Simulation summary

r2SCAN predicts that trigonal Mn3Sc4In6Al11O36 in No. 150 has a volume of 10.5 Å³ per atom. r²SCAN+rVV10 gives monoclinic NbRuS4 in No. 6 a volume of 19.0 Å³ per atom. r²SCAN+rVV10 gives trigonal Sb2SiTe5 in No. 147 a net magnetic moment of 0.00 μB per atom. r²SCAN+U predicts that monoclinic NiCoScF7 in No. 14 has a volume of 11.1 Å³ per atom. r2SCAN predicts that CdGa2SnP4 in I-4 has a shear modulus of 43 GPa and a Young's modulus of 108 GPa. r2SCAN gives Ca2CoRh4B4 in Fmmm a shear modulus of 96 GPa and a Young's modulus of 242 GPa. r2SCAN gives monoclinic Ti2Ga2N in No. 12 a volume of 13.3 Å³ per atom. HSEsol predicts that orthorhombic InI2 in No. 52 has a formation energy of -0.57 eV per atom.